DFT results

When AgScSe2 (silver scandium selenide) (Fd-3m, No. 227) is calculated with DFT (r2SCAN), the bulk modulus B_0 is 70 GPa. We ran r2SCAN+rVV10 on Sr2PH (P21/c) and found that its bulk modulus B_0 is 41 GPa.